1. Hf2N3Nb in Cmcm, No. 63, (001)-oriented surface, slab thickness = 8.9 Å: PET-OMAD-S (machine-learned potential) surface energy 1.26 J/m²
2. GeSeSnTe in R3m, No. 160, (11-20)-oriented surface, slab thickness = 10.6 Å: vdW-DF-C09 (remark: doubtful: it includes the strain energy of another functional's geometry) surface energy 0.56 J/m²
3. Al3As4Ga2P in I-4m2, No. 119, (100)-oriented surface, slab thickness = 8.0 Å: PBE (remark: doubtful: it includes the strain energy of another functional's geometry) surface energy 0.71 J/m²
4. epsilon-Cu3Sn in Pmmn, (100) surface, 8.5 Å film: r2SCAN+rVV10 (remark: doubtful: it includes the strain energy of another functional's geometry) surface energy 1.22 J/m²
5. CHf2Mo2N in Cmmm, No. 65, (100)-oriented surface, slab thickness = 10.4 Å: PET-OMat-S (machine-learned potential) surface energy 1.72 J/m²
6. FHfN in Pmn21, No. 31, (100)-oriented surface, slab thickness = 6.6 Å: optB88-vdW surface energy 1.95 J/m²
7. hydrophilite (calcium chloride), (001)-oriented surface, slab thickness = 6.2 Å: rSCAN (remark: doubtful: it includes the strain energy of another functional's geometry) surface energy 0.48 J/m²
8. zinc-blende gallium bismuthide, (110)-oriented surface, slab thickness = 11.2 Å: r2SCAN surface energy 0.41 J/m²
9. GeO4Si in P21/c, No. 14, (001)-oriented surface, slab thickness = 4.7 Å: PBEsol+D3(BJ) (remark: doubtful: it includes the strain energy of another functional's geometry) surface energy 1.39 J/m²
10. zinc-blende aluminum antimonide, (110)-oriented surface, slab thickness = 19.8 Å: PET-MAD-S 1.6+D3(BJ) (machine-learned potential) surface energy 0.77 J/m²
11. B2 IrY in Pm-3m, No. 221, (110)-oriented surface, slab thickness = 14.3 Å: LDA (remark: doubtful: it includes the strain energy of another functional's geometry) surface energy 1.96 J/m²
12. CuNiTe2 in P-3m1, No. 164, (10-10)-oriented surface, slab thickness = 3.6 Å: PBE surface energy 0.39 J/m²
13. ZrTi2N3 in P-3m1, (10-10) surface, 5.4 Å film: PBE surface energy 2.57 J/m²
14. fluorite-type cobalt disilicide in Fm-3m, No. 225, (111)-oriented surface, slab thickness = 12.3 Å: WC (remark: doubtful: it includes the strain energy of another functional's geometry) surface energy 1.67 J/m²
15. CoNiCu in Imm2, (010) surface, 9.0 Å film: PBEsol (remark: doubtful: it includes the strain energy of another functional's geometry) surface energy 2.40 J/m²
16. rock-salt calcium selenide, (001)-oriented surface, slab thickness = 8.9 Å: SevenNet-l3i5 (machine-learned potential) surface energy 0.35 J/m²
17. arsenopyrite-type RuSbTe in P21/c, (001) surface, 12.1 Å film: LDA (remark: doubtful: it includes the strain energy of another functional's geometry) surface energy 1.17 J/m²
18. Hf2Zr2N3 in R3m, (11-20) surface, 6.4 Å film: PET-MAD-S 1.6 (machine-learned potential) surface energy 2.41 J/m²
19. Cu3Au-type Ir3Sc, (111)-oriented surface, slab thickness = 9.0 Å: PET-MAD-S 1.6 (machine-learned potential) surface energy 2.25 J/m²
20. MgO2Zn in R-3m, No. 166, (11-20)-oriented surface, slab thickness = 7.6 Å: rigid-ion Morse (force field) surface energy 1.98 J/m²
21. Cd2S4SeZn3 in R3m, No. 160, (11-20)-oriented surface, slab thickness = 7.9 Å: r2SCAN (remark: doubtful: it includes the strain energy of another functional's geometry) surface energy 0.42 J/m²
22. 3C-aluminum nitride, (110)-oriented surface, slab thickness = 6.2 Å: r2SCAN surface energy 2.52 J/m²
23. Ga4AlN5 in I-4, (100) surface, 10.6 Å film: PET-MAD-S 1.6 (machine-learned potential) surface energy 3.70 J/m²
24. AsGa3Sb2 in P3m1, No. 156, (11-20)-oriented surface, slab thickness = 8.5 Å: PBE (remark: doubtful: it includes the strain energy of another functional's geometry) surface energy 0.44 J/m²